First-principles data

LAK on r2SCAN geometries predicts that an In atom (neighbours O at 2.10, 2.12, 2.15, 2.23 and 2.36 Å; nearest metal Ga at 3.05 Å; 2.17 Å from the defect) with the most spin in its sphere at an O vacancy (charge +1; the missing O was bonded to 3 In and 1 Ga; nearest metals In at 2.1 Å, In at 2.2 Å, In at 2.3 Å, Ga at 2.3 Å and Ga at 3.3 Å) in amorphous InGaZnO4 (remark: not checked against measurements; a learned potential made the glass; it may ionize in a larger cell; the isotropic part lacks core polarization; this form is never the stable one in HSE06) has a ¹¹⁵In Fermi contact hyperfine coupling of 1717 MHz, a smallest-magnitude principal value of the ¹¹⁵In hyperfine tensor of 1665 MHz, a middle eigenvalue of the In-115 hyperfine matrix (ordered by magnitude) of 1668 MHz and a ¹¹⁵In hyperfine interaction along the principal axis of strongest coupling of 1818 MHz.